DFT results

[r2SCAN] Sc3GeS2 (P-3m1): shear modulus G = 59.3 GPa, elastic modulus (E) = 146 GPa, Poisson's ratio ν = 0.23, crystal density = 3.98 g/cm^3, inverse volume compressibility = 89.6 GPa, universal anisotropic index = 0.42
[r2SCAN] PdZnAl4 (I41/amd): shear modulus G = 49.1 GPa, elastic modulus (E) = 127 GPa, Poisson's ratio ν = 0.29, crystal density = 4.52 g/cm^3, inverse volume compressibility = 101 GPa, universal anisotropic index = 0.29
[r2SCAN] ScPd5 (Cmmm): shear modulus G = 59.7 GPa, elastic modulus (E) = 160 GPa, Poisson's ratio ν = 0.34, crystal density = 10.4 g/cm^3, inverse volume compressibility = 167 GPa, universal anisotropic index = 1.2
[r2SCAN] cubic Ni5AlSe8 (No. 216): shear modulus G = 34.7 GPa, elastic modulus (E) = 91.2 GPa, Poisson's ratio ν = 0.31, crystal density = 6.01 g/cm^3, inverse volume compressibility = 82.1 GPa, universal anisotropic index = 0.54
[r2SCAN] rhombohedral Na3Ir(NO2)6 (No. 166): shear modulus G = 18.1 GPa, elastic modulus (E) = 46.9 GPa, Poisson's ratio ν = 0.29, crystal density = 3.33 g/cm^3, inverse volume compressibility = 38.0 GPa, universal anisotropic index = 0.76
[r²SCAN+rVV10] triclinic C14H14BrFO (No. 1): shear modulus G = 6.2 GPa, elastic modulus (E) = 16.2 GPa, Poisson's ratio ν = 0.30, crystal density = 1.69 g/cm^3, inverse volume compressibility = 12.6 GPa, universal anisotropic index = 2.2
[r2SCAN] tetragonal UAsS (No. 129): shear modulus G = 58.7 GPa, elastic modulus (E) = 143 GPa, Poisson's ratio ν = 0.22, crystal density = 8.91 g/cm^3, inverse volume compressibility = 85.6 GPa, universal anisotropic index = 0.19 [observed: density 9.326 g/cm³ (PbFCl type, X-ray diffraction), bulk modulus 105 GPa]
[r2SCAN] tetragonal Y6InAl (No. 123): shear modulus G = 31.7 GPa, elastic modulus (E) = 78.3 GPa, Poisson's ratio ν = 0.23, crystal density = 4.96 g/cm^3, inverse volume compressibility = 49.1 GPa, universal anisotropic index = 0.08
[r2SCAN] K2IrCl5·H2O (Pnma): shear modulus G = 8.5 GPa, elastic modulus (E) = 21.9 GPa, Poisson's ratio ν = 0.30, crystal density = 3.31 g/cm^3, inverse volume compressibility = 17.5 GPa, universal anisotropic index = 0.98
[r2SCAN] Ti4VSi3 (I4/mcm): shear modulus G = 94.0 GPa, elastic modulus (E) = 236 GPa, Poisson's ratio ν = 0.26, crystal density = 4.63 g/cm^3, inverse volume compressibility = 162 GPa, universal anisotropic index = 0.47
[r2SCAN] orthorhombic Fe5RhAl6 (No. 65): shear modulus G = 89.8 GPa, elastic modulus (E) = 224 GPa, Poisson's ratio ν = 0.25, crystal density = 5.94 g/cm^3, inverse volume compressibility = 147 GPa, universal anisotropic index = 0.45
[r2SCAN] YNi2IrB (P4/mmm): shear modulus G = 56.6 GPa, elastic modulus (E) = 154 GPa, Poisson's ratio ν = 0.36, crystal density = 10 g/cm^3, inverse volume compressibility = 176 GPa, universal anisotropic index = 2.2